Calculated properties

gaseous SiFCl2I⁻, doublet, anion of: dichlorofluoroiodosilane; ωB97X-D3(BJ); Hirshfeld ρ_s(F) 0.02; minimum Cl atomic spin population (Hirshfeld) 0.06; max. Hirshfeld spin on any one Cl atom 0.16; Hirshfeld ρ_s(I) 0.32
gaseous SiFClBrI⁺, doublet, cation of: bromochlorofluoroiodosilane; ωB97X-D3(BJ); Hirshfeld ρ_s(F) 0.00; Hirshfeld ρ_s(Cl) 0.00; Hirshfeld ρ_s(Br) 0.27; Hirshfeld ρ_s(I) 0.73
gaseous CFClBrI⁻, doublet, anion of: bromochlorofluoroiodomethane; ωB97X-D3(BJ); Hirshfeld ρ_s(F) 0.04; Hirshfeld ρ_s(Cl) 0.07; Hirshfeld ρ_s(Br) 0.09; Hirshfeld ρ_s(I) 0.41
gaseous SiH2FBr⁺, doublet, cation of: bromofluorosilane; ωB97X-D3(BJ); Hirshfeld ρ_s(F) 0.00; Hirshfeld ρ_s(Br) 0.92
gaseous CHFBr, name: bromofluoromethyl radical; ωB97X-D3(BJ); Hirshfeld ρ_s(F) 0.12; Hirshfeld ρ_s(Br) 0.15
gaseous SiHFCl2⁻, doublet, anion of: dichlorofluorosilane; ωB97X-D3(BJ); Hirshfeld ρ_s(F) 0.03; integrated spin density on each Cl atom (Hirshfeld partitioning) 0.17